Simulation summary

r²SCAN predicts that the (010) surface of In3GaNAs3 (Cm) (4.0 Å film) has a surface energy σ of 0.4 J/m^2.
SCAN+rVV10 predicts that a BiTaTi<sub>2</sub>(110) slab (P4/mmm, #123) (12.3 Å thick) (remark: doubtful: it includes the strain energy of another functional's geometry) has a surface energy σ of 1.6 J/m^2.
LDA predicts that the (111) surface of Cs2BiF6 (Fm-3m) (16.1 Å film) (remark: doubtful: the average over energy may be far from the value at the Fermi level itself, and can even change the other way) has a near-Fermi-level density of states (DOS, window half-width ≈ 0.2 eV) of 0.543 states/eV per atom.
MACE-MPA-0+D3(BJ) (machine-learned potential) gives CuAgTlAlS4 (I-4) a θ<sub>D</sub> from elastic constants of 219.0 K.
RS-DDH predicts that a S_O center (site 1 of 4) in orthorhombic BaCaSn2O6 (Pmn21) (on 1 of 24 sublattice sites) has a calculated max. energy gap near E<sub>F</sub> of 2.977 eV and a calculated HOMO-LUMO energy gap ΔE<sub>HL</sub> of 2.977 eV.
SCAN0 gives a neutral Hg-on-S antisite (next to 2 Hg and 4 Mg) in Mg3HgS4 (Cmmm) (32-atom cell) a calculated max. energy gap near E<sub>F</sub> of 1.266 eV and a calculated HOMO-LUMO energy gap ΔE<sub>HL</sub> of 0.877 eV.
r²SCAN predicts that an Ag-on-Ti substitution (Ag<sub>Ti</sub>) (site 5 of 5) in ordered Zr<sub>0.375</sub>Ti<sub>0.625</sub>Si (Pm, #6) (20% Ag doping) has a near-Fermi-level density of states (DOS, window half-width ≈ 0.4 eV) of 0.478 states/eV per atom.
r²SCAN gives Sc substituting for Sn in Cu2ZnSnSe4 (I-42m) (1 in 4) a substitution energy of -2.8 eV.
AM05 predicts that a Sb-on-Te substitution (Sb<sub>Te</sub>) in Sc<sub>2</sub>GeTe (R-3m, #166) (1/7 substitution) has a near-Fermi-level density of states (DOS, window half-width ≈ 0.4 eV) of 0.307 states/eV per atom.
GGA-PBEsol gives a Ni<sub>5</sub>V(110) slab (C2/m, #12) (9.4 Å thick) a near-Fermi-level density of states (DOS, window half-width ≈ 0.2 eV) of 1.078 states/eV per atom.
HISS predicts that Pd<sub>5</sub>Mg<sub>2</sub>P<sub>2</sub> (P4/mmm, #123) has a near-Fermi-level density of states (DOS, window half-width ≈ 0.4 eV) of 0.174 states/eV per atom.
r²SCAN+SOC gives a neutral Au-site vacancy (V<sub>Au</sub>) in Cu<sub>2</sub>AuMg (P4/mmm, #123) (32-atom simulation cell) a near-Fermi-level density of states (DOS, window half-width ≈ 0.4 eV) of 0.295 states/eV per atom.
SCAN+rVV10 predicts that Br substituting for Se (next to 2 Mo and 1 Sn) in a sheet of SnMoSe4 (1 in 24) (remark: doubtful) has a work function of 5.5 eV.
GGA-PBEsol gives the (10-11) surface of Co7Ni2 (P-31m) (9.4 Å film) a near-Fermi-level density of states (DOS, window half-width ≈ 0.2 eV) of 1.158 states/eV per atom, a DOS spin polarization near E<sub>F</sub> of -73.76 % and a maximum local spin moment of 1.883 μB.
MACE-MPA-0 (machine-learned potential) gives WTaHf<sub>2</sub>Si<sub>2</sub> (Pmn2<sub>1</sub>, #31) a heat of formation of -0.7 eV/atom.
LDA predicts that a freestanding sheet of Sn<sub>2</sub>Ti<sub>2</sub>ZrSe<sub>10</sub> (C2/m, #12) (thickness 1 layer) (remark: doubtful: it includes the strain energy of another functional's geometry) has a heat of formation of -0.8 eV/atom.
GGA-PBEsol predicts that Zn<sub>3</sub>CdSe<sub>2</sub>Te<sub>2</sub> (P3m1, #156) has a lowest zone-center optical phonon frequency (negative if imaginary) of 27.34 cm^-1.
HSE predicts that a Pt<sub>7</sub>Rh<sub>3</sub>(100) slab (C2/m, #12) (6.9 Å thick) (remark: doubtful) has a near-Fermi-level density of states (DOS, window half-width ≈ 0.2 eV) of 0.834 states/eV per atom.
HSE gives HfMnSb<sub>2</sub> (P-3m1, #164) (remark: doubtful: it includes the strain energy of another functional's geometry) a heat of formation of -0.4 eV/atom.
LDA predicts that a W-on-Nb substitution (W<sub>Nb</sub>) in NbTa<sub>2</sub>CrC<sub>4</sub> (R3m, #160) (1/4 substitution) (remark: doubtful: it includes the strain energy of another functional's geometry) has a substitution energy of 1.4 eV.
GGA-PBEsol gives a FeTlSe<sub>2</sub>(100) slab (C2/m, #12) (10.3 Å thick) (remark: not the ground state; doubtful) an average nearest-neighbor distance ⟨d<sub>NN</sub>⟩ of 2.422 Å, a slab thickness between the outermost nuclei of 8.912 Å and a minimum atomic pair distance r<sub>min</sub> of 2.225 Å.
r²SCAN gives PtRhCa<sub>6</sub> (Amm2, #38) a lattice constant a of 9.411 Å, a unit-cell edge length b of 4.073 Å and a c of 12.69 Å.
GGA-PBEsol gives a NiCuLaGe<sub>2</sub>(100) slab (I-4m2, #119) (4.2 Å thick) (remark: doubtful) a near-Fermi-level density of states (DOS, window half-width ≈ 0.2 eV) of 0.801 states/eV per atom.
r²SCAN+D3(BJ)-ATM gives Na<sub>5</sub>H<sub>4</sub>F (C2/m, #12) a mean atomic volume of 13 Å3/atom.